* CaIrO3-type aluminium oxide (space group Cmcm): r2SCAN with independent particles and HSE06's gap Abbe number (ν$_d$) 83.5
* indium orthoniobate (space group P2/c): an independent-particle absorption spectrum (r2SCAN, shifted to G0W0's gap) Abbe number (ν$_d$) 30.8, polarization anisotropy of the absorption onset 0.11 eV, maximum theoretical power conversion efficiency (PCE) of a solar absorber layer 500 nm thick 0.0 %, α(315 nm) 0.00 per μm, Δn(315 nm) 0.122, index of refraction n for 315 nm light 2.36